Simulation summary

When neutral Sr on the Ca site in Sr2CaAu2 [#127] (relative to the pure elements, supercell of 40 atoms) is calculated with DFT-PBEsol, the formation energy E_f is 0.14 eV.
When a P-for-S substitution (next to 1 Hf and 2 V) in a sheet of Hf2VS4Te2 (substitution level 1/12) is calculated with DFT-PBEsol, the electron work function is 5.23 eV.
When TiAuAl2 [P4/mmm] is calculated with DFT-HSE06, the electronic DOS in a window of about ±0.4 eV centered on the Fermi energy is 0.367 states/eV per atom, the Hill-averaged shear modulus G_H is 73.10 GPa, the Hill-averaged Young's modulus is 186.0 GPa, the C11 is 226.2 GPa, the C12 is 102.4 GPa and the C13 is 88.94 GPa.
When a C-for-N substitution in BaCo2N2 [#140] (substitution level 1/12) is calculated with SOGGA11, the ΔE_sub is 0.74 eV.
We ran PET-OMat-S (machine-learned potential) on Mn4CoNi15 [#123] and found that its Hill-averaged shear modulus G_H is 90.74 GPa, its Hill-averaged Young's modulus is 232.9 GPa, its C11 is 249.4 GPa, its C12 is 144.3 GPa, its C13 is 144.4 GPa and its C33 is 249.3 GPa.
We ran DFT-r2SCAN on the (110) surface of NiAu2Zn [P4mm] (6.0 Å film) and found that its mean nearest-neighbour (NN) spacing is 2.520 Å, its slab thickness d between the centres of the outermost atoms is 4.266 Å and its minimum nearest-neighbour distance is 2.346 Å.
We ran r²SCAN+D3(BJ) on Sr2ZrAlO6 [Fm-3m] and found that its electronic DOS in a window of about ±0.4 eV centered on the Fermi energy is 0.467 states/eV per atom.
When a Cd-for-Cu substitution in CuBC4N4 [#215] (substitution level 1/4) is calculated with r²SCAN+D3(BJ)-ATM, the ΔE_sub is 2.31 eV.
When Ca2Ag3AuGe2S4Se4 [#3] is calculated with TM, the electron effective mass is 0.31 mₑ.
We ran DFT-r2SCAN on KNa2VSe4 [#121] and found that its hole effective mass (harmonic mean over directions) is 1.042 mₑ.
When a neutral Ir-site vacancy in Y2Ir3Zn [#166] (supercell size: 24 atoms) is calculated with DFT-HSE06, the electronic DOS in a window of about ±0.4 eV centered on the Fermi energy is 0.474 states/eV per atom.
We ran PET-OMat-S (machine-learned potential) on Ti6CuNi [#123] and found that its energy relative to the composition-weighted average of Ti3Cu and Ti3Ni in their P4/mmm forms is 13.07 meV per atom.
We ran PBEsol+DMFT on the neutral B interstitial in Ta2VN3 [#187] (supercell size: 24 atoms) and found that its maximum long-time d-shell magnetic moment in the paramagnetic phase is 0.156 Bohr magnetons and its largest instantaneous d-shell magnetic moment is 1.698 Bohr magnetons.
When the Au5In2(001) surface [#15] (slab thickness = 15.0 Å) is calculated with HISS, the electron work function is 4.48 eV.
We ran DFT-r2SCAN on neutral Ta on the Mo site in Ta2Mo2C3 [#2] (supercell size: 28 atoms) and found that its electronic DOS in a window of about ±0.4 eV centered on the Fermi energy is 0.369 states/eV per atom.
When BaGa4O7 [#31] is calculated with MACE-MPA-0 (machine-learned potential), the enthalpy of formation is -2.22 eV atom⁻¹.
When Re substituting for Si (site 2 of 2) in Pd2Si [P31m] (1 in 9) is calculated with revTPSS (remark: doubtful: it includes the strain energy of another functional's geometry), the ΔE_sub is 4.11 eV.
We ran DFT-HSE06 on a substitutional Ag dopant in fcc Ir (dopant: Ag, 1.85%) and found that its electronic DOS in a window of about ±0.4 eV centered on the Fermi energy is 0.702 states/eV per atom.
We ran DFT-PBEsol on a neutral Ba vacancy in BaAl2Sn2 [P4/nmm] (30-atom cell, from the pure elements) and found that its formation energy E_f is 2.73 eV.
When the ScAgZn2(110) surface [#216] (slab thickness = 9.0 Å) is calculated with HSE03, the electron work function is 4.08 eV.
We ran DFT (LDA) on the SrCu2In5(010) surface [#12] (slab thickness = 7.8 Å) and found that its electronic DOS in a window of about ±0.2 eV centered on the Fermi energy is 0.534 states/eV per atom.
We ran rSCAN on ordered Ti5Al0.5Ga0.5 [#12] (remark: doubtful: it includes the strain energy of another functional's geometry) and found that its enthalpy of formation is -0.19 eV atom⁻¹.
When the Cs2PdTe2(100) surface [#71] (slab thickness = 4.1 Å) is calculated with HISS, the electron affinity χ is 2.67 eV.
We ran DFT-PBEsol on the (010) surface of InBiS2 [C2/m] (7.4 Å film) and found that its specific surface energy is 0.31 J m-2.